We ran RPBE on r²SCAN+rVV10 geometries on a single Sc adatom on suspended graphene containing a triple vacancy (remark: not checked against measurements; leaving the opening costs more) and found that its out-of-plane migration barrier through the layer from the landing site is 0.17 eV.

When SiF2 adsorbed on bare Ru(0001) (coverage 0.99 per nm², intact) is calculated with r²SCAN+rVV10, the surface deformation energy is 0.08 eV, the adsorbate deformation energy is 0.01 eV, the adsorbate-surface interaction energy E_int at the adsorbed geometry is -3.38 eV, the ΔE_c,nl on adsorption (nonlocal dispersion term) is -0.28 eV, the change in zero-point vibrational energy on adsorption is 0.05 eV and the highest harmonic ν̃ of the adsorbate is 885 cm-1.

When the reaction Co(CO)3(NO)* → Co(CO)3* + NO* on Co/Si-terminated CoSi(100) precovered with 6.8 Cl per nm² (1.17 nm² cell) is calculated with rev-vdW-DF2 (remark: the surface itself rearranges; the layer rearranges into a higher form than its reference, and a lower one may exist), the stretched Co-N bond length in the TS geometry (bond breaking) is 3.46 Å, the TS imaginary mode frequency with a frozen slab (absolute value) is 86 cm-1, the total net Bader charge of the adsorbed species in the TS geometry is -1.92 e and the E_ZPE(TS) − E_ZPE(IS) is -0.03 eV.

We ran HSE06 ΔSCF on a Hf atom (bonded to 7 O at 2.02 to 2.44 Å; 1.8 Å into the amorphous HfO2 from the SiO2/HfO2 interface nearest the channel's lower face) in a stack of Al-doped HfO2/SiO2 on Si(001) (remark: atoms' shifts narrowly missed their lab check; one small model of the interface; a final state kept from drawing electrons into an empty level; the frozen core made Hf's shifts 21% too large in test molecules) and found that its E_B − ⟨E_B⟩ for Hf 4f (average taken inside the amorphous HfO2) is 0.40 eV.

When isolated tungsten atom on a free-standing hexagonal BN monolayer with a divacancy is calculated with HSE06+rVV10 on r²SCAN+rVV10 geometries (remark: the same calculation in r2SCAN+rVV10 missed its lab check), the E_ads at the most favorable site, referenced to the isolated atom, positive for binding is 9.30 eV, the E_TS (through-sheet penetration, free atom = 0) is -8.19 eV, the relative energy of the deepest site (zero: adatom on pristine sheet) is -8.97 eV and the ΔE_TS for passing through the sheet (ref. adatom on pristine sheet) is -7.86 eV.

When Ta at the Cu(111)/β-Si3N4(0001) coincidence interface (substituting at the most open Cu lattice site, areal density one solute per 0.50 nm², 9:1 cell matching, rotation angle 0°, Si3N4 in-plane strains of -0.3% and -0.3%) is calculated with r²SCAN (remark: not checked against measurements; an idealized interface, with no sites tried inside the Si3N4; the solute relaxes over 1 Å off that site), the solute binding energy relative to a substitutional site in bulk Cu, negative if bound is 0.02 eV.

We ran PBEsol on an ordered substitutional alloy with Mg occupying 1/8 of the Al sites in AlN (P63mc, hexagonal) (wurtzite phase, neutral Al7MgN8 cell with P3m1 symmetry, under uniaxial tensile stress in the [0001] direction) (remark: not checked against measurements; earlier instabilities weren't tested) and found that its ideal tensile strength σ_ideal at the first Cauchy stress maximum is 37.0 GPa, its ε_eng at peak tensile stress is 15.6 % and its Δσ_ideal/σ_ideal(pure host) is -10.0 %.

When a Zn atom (bonded to 5 O; to 4 O without the defect; 2.60 Å from the defect) at interstitial H (charge -1; as a hydroxyl; nearest metals Ga at 2.5 Å, Zn at 2.6 Å, Ga at 2.6 Å, In at 2.8 Å and Ga at 3.0 Å) in amorphous InGaZnO4 (cooled at 270 K/ps) is calculated with r²SCAN (remark: not checked against measurements; a learned potential made the glass; metals trap two of the electrons, and in HSE06 such forms are almost never as stable as charge +1; includes a lasting rearrangement of the glass; without the cell's charged background, about 0.2 eV higher per unit of positive charge; with the core hole its sign may differ), the Zn 1s BE shift (initial state only) vs. mean Zn BE of the defect-free film is 0.51 eV and the initial-state contribution to the Zn 1s binding energy shift, referenced to the same atom with no defect present is 0.50 eV.

When an O atom (bonded to 1 Ga and 3 Zn; 3.58 Å from the defect) at an O vacancy (charge +2; the missing O was bonded to 1 In and 2 Zn; nearest metals In at 2.3 Å, Zn at 2.6 Å, Zn at 2.9 Å, Zn at 2.9 Å and Zn at 3.1 Å) in In-Ga-Zn oxide (amorphous, 1:3:6 metal atomic ratio) is calculated with r²SCAN (remark: such values missed their lab check; a learned potential made the glass), the oxygen-17 quadrupolar coupling C_Q is -2.30 MHz and the quadrupolar asymmetry parameter η_Q is 0.60.

We ran r²SCAN on an O atom (bonded to 3 In; 3.85 Å from the defect) at an O vacancy (charge +2; the missing O was bonded to 3 In; nearest metals In at 2.3 Å, In at 2.6 Å, In at 2.6 Å, Zn at 2.9 Å and In at 2.9 Å) in amorphous In-Ga-Zn oxide (In:Ga:Zn = 5:1:3) (remark: such values missed their lab check; a learned potential made the glass) and found that its oxygen-17 quadrupolar coupling C_Q is 6.45 MHz and its quadrupolar asymmetry parameter η_Q is 0.19.

We ran rev-vdW-DF2 on the surface reaction CoH(PF2)_ads → Co(PF2)_ads + H_ads on CoAl(110), Al/Co termination (remark: this method puts whole depositions too far uphill) and found that its reaction energy for separately adsorbed reactants and products is -0.05 eV.

We ran r²SCAN on a S_Al substitutional defect at the Σ3 (112)[1-10] symmetric tilt GB in Al3Sc (L1_2) (area per solute atom of 1.64 nm²) (remark: not checked against measurements; the host has moments that may be an artifact; the cut leaves faces that lie above the crystal's plain ones) and found that its Rice-Wang ΔW_sep per solute, most favorable free-surface site on either side of the fracture (< 0 embrittling) is -1.69 eV, its solute-induced change in work of separation, with the solute at its most stable site on either fracture surface is -0.17 J/m2 and its E(solute at its most stable site on either fracture surface) − E(solute substituted in bulk Al3Sc) is -3.22 eV.